DFT results

| Compound | System | Functional | Remark | Result |
|---|---|---|---|---|
| amorphous SiO₂ with 4.1 OH/nm² | reaction O-H* + MoO2Cl2 → O-MoO2Cl* + HCl at a full inhibitor layer of (dimethylamino)dimethyl(octyl)silane (bound by SiMe2(nOct)(NMe2) + H* → SiC10H23* + C2H7N; 2.8 per nm²), 1.45 nm² cell | optB88-vdW//r2SCAN+rVV10 | not checked against measurements; one patch of a glass that a learned potential made; the slab has a lower form | reaction energy before product desorption, relative to the separated reactants 1.02 eV |
| amorphous HfO₂ with 6.7 OH/nm² | reaction O-[C6H12BO2]* + Hf(NMe2)4 → O-Hf(NMe2)3* + [C6H12BO2]NMe2 (Hf(NMe2)4 = tetrakis(dimethylamido)hafnium) at a full inhibitor layer of pinacolborane (bound by HBpin + H* → BC6H12O2* + H2; 3.3 per nm²), 1.19 nm² cell, gas at 10 Pa | transition-state theory on ωB97M-V//r2SCAN+rVV10 | not checked against measurements; from a constrained structure, not a true saddle; one patch of a glass that a learned potential made; with estimated vibrations | lg(k/s⁻¹) for the reaction starting from the adsorbed state, 250 °C -53.3 |
| pristine W(110) | reaction Hf(NMe2)4 → C8H23HfN4* + H* (by C-H scission; Hf(NMe2)4 = tetrakis(dimethylamido)hafnium) at a full inhibitor layer of 1-hexene (bound by BuCHCH2 → C6H11* + ½ H2; 3.4 per nm²), 1.48 nm² cell, gas at 10 Pa | transition-state theory on rev-vdW-DF2//r2SCAN+rVV10 | not checked against measurements; assumes that the H is carried off; the inhibitors move aside, over an unknown barrier; with estimated vibrations | log10(net TOF / s⁻¹) at 150 °C, without competing reactions -16.3; log10(net TOF / s⁻¹) at 250 °C, without competing reactions -14.5; log10(net TOF / s⁻¹) at 350 °C, without competing reactions -13.2 |
| bare TiN(100) | reaction [C5H8N]* + Ru(tmm)(CO)3 → [C5H8N]Ru(tmm)(CO)2* + CO (Ru(tmm)(CO)3 = tricarbonyl(trimethylenemethane)ruthenium) at a full inhibitor layer of pentanenitrile (bound by BuCN → C5H8N* + ½ H2; 2.8 per nm²), 1.78 nm² cell | optB88-vdW//r2SCAN+rVV10 | not checked against measurements | transition-state energy referenced to the reactants at infinite separation 0.80 eV; reaction energy before product desorption, relative to the separated reactants 0.54 eV; reaction energy including product desorption, relative to the separated reactants 0.39 eV |